Calculated properties

harmonic transition-state theory on rev-vdW-DF2 predicts that the reaction Ir(EtCp)(chd)* → Ir(cyclo[CH2CHCHCHCHCH])(EtCp)* + H* on Ir(100) (chd: 1,3-cyclohexadiene) (remark: this method missed its lab check on barriers; an adsorbate's ring lies on the surface, and has nearly left its metal) has a log10 of the backward rate constant in s⁻¹ (300 °C, per site at unit coverages) of -27.2. harmonic transition-state theory on rev-vdW-DF2 predicts that the O*-assisted conversion of Rh(hfac)* to Rh(CF3C(O)CC(CF3)O)* + OH* on rhodium(100) (hfac: hexafluoroacetylacetonate) (remark: this method missed its lab check on barriers; a bond is so stretched that an adsorbate may be little more than its pieces; a ligand is bound by another atom than usual; the barrier may be too low, as DFT didn't follow the whole path) has a log10 of the backward rate constant in s⁻¹ (300 °C, per site at unit coverages) of 1.4. harmonic transition-state theory on rev-vdW-DF2 predicts that the reaction TiBr* → Ti* + Br* on Al-terminated Al3Ti(110) precovered with 5.7 Al(CH3) per nm² (slab area 1.4 × 10⁻¹⁴ cm² per cell) (remark: this method missed its lab check on clean surfaces' barriers; the layer rearranges into a lower form than its reference; an adsorbed state may be short-lived; the layer has a lower arrangement that the search missed; the barrier may be too high, as the path starts above the reactants' lowest state; the saddle has no imaginary mode on a rigid slab; counts from the reactant's rearranged layer; the top may be too high, as its layer is in a higher form than the reactant's; the search may have missed a lower arrangement of the layer) has a log10 of the backward rate constant in s⁻¹ (300 °C, per site at unit coverages) of 4.3. harmonic transition-state theory on optB88-vdW//rev-vdW-DF2 gives the reaction Si3H8* → SiH3SiH2SiH2* + H* on Si-terminated CoSi2(111) precovered with 6.3 CH2CHCH2 per nm² (1.12 nm² cell) (remark: the same calculation in rev-vdW-DF2 missed its lab check on clean surfaces' barriers; the surface itself rearranges; the layer rearranges into a higher form than its reference, and a lower one may exist; an adsorbed state may be short-lived; the barrier may be too high, as the path starts above the reactants' lowest state; the search may have missed a lower arrangement of the layer; a lower path may have been missed; only an estimate, as no saddle converged) a log10 of the backward rate constant in s⁻¹ (300 °C, per site at unit coverages) of 12.1.